First-principles data

WRu7 (space group P-6m2), dilute Au solute by r2SCAN (remark: it replaces Ru) -> ΔH_sol at saturation 0.91 eV, volume change 3.0 Å³ per solute atom
CoB (space group Pnma), dilute S solute by r2SCAN (remark: it replaces B) -> ΔH_sol at saturation 3.55 eV, volume change 6.7 Å³ per solute atom
NbCoAs (space group Pnma), dilute Si solute by r2SCAN (remark: it replaces As) -> ΔH_sol at saturation -0.21 eV, volume change -2.2 Å³ per solute atom
D019 Mn3Ge, dilute limit of Ru doping by r2SCAN (remark: it replaces Mn) -> ΔH_sol at saturation -0.05 eV, volume change 4.0 Å³ per solute atom, magnetic moment of the solute atom 0.1 μ_B
orthorhombic Ag3Sn, dilute limit of Co doping by r2SCAN (remark: it replaces Ag) -> ΔH_sol at saturation 0.95 eV, volume change -5.7 Å³ per solute atom, magnetic moment of the solute atom 1.9 μ_B
tetragonal WSi2 (space group I4/mmm), dilute V solute by r2SCAN (remark: it replaces W) -> ΔH_sol at saturation 0.03 eV, volume change -2.5 Å³ per solute atom
theta-CuAl2 (space group I4/mcm), dilute Ir solute by r2SCAN (remark: it replaces Cu) -> ΔH_sol at saturation 0.95 eV, volume change 4.5 Å³ per solute atom, maximum binding energy between the solute and a neighbouring vacancy 0.11 eV
Pt5InP (space group P4/mmm, No. 123), dilute limit of Al doping by r2SCAN (remark: it replaces In) -> ΔH_sol at saturation 0.10 eV, volume change -5.4 Å³ per solute atom
D022 TiAl3 (space group I4/mmm, No. 139), dilute limit of Ge doping by r2SCAN (remark: it replaces Al) -> ΔH_sol at saturation -0.17 eV, volume change -0.8 Å³ per solute atom
LaMnSi2 (space group Cmcm, No. 63), dilute limit of Sb doping by r2SCAN (remark: it replaces Si) -> ΔH_sol at saturation 1.45 eV, volume change 13.7 Å³ per solute atom
Ta4AlC3 (space group P6_3/mmc, No. 194), dilute limit of As doping by r2SCAN (remark: it replaces Al) -> ΔH_sol at saturation 2.03 eV, volume change -1.2 Å³ per solute atom
Ru3IrO8 (space group Immm, No. 71), dilute limit of Sn doping by r2SCAN (remark: it replaces Ru) -> ΔH_sol at saturation 0.67 eV, volume change 5.8 Å³ per solute atom
AlB2-type TaB2 (space group P6/mmm), dilute Ru solute by r2SCAN (remark: it replaces Ta) -> ΔH_sol at saturation 1.22 eV, volume change -1.0 Å³ per solute atom, maximum binding energy between the solute and a neighbouring vacancy 0.30 eV
Ca2Zn15Ga2 (space group R-3m, No. 166), dilute limit of Nb doping by r2SCAN (remark: it replaces Ga) -> ΔH_sol at saturation 1.45 eV, volume change 4.6 Å³ per solute atom
SrRuO3 (space group Pnma), dilute Sb solute by r2SCAN (remark: it replaces Ru) -> ΔH_sol at saturation 0.63 eV, volume change 4.7 Å³ per solute atom
C14 TaCr2, dilute limit of Si doping by r2SCAN (remark: it replaces Cr) -> ΔH_sol at saturation -0.14 eV, volume change -1.1 Å³ per solute atom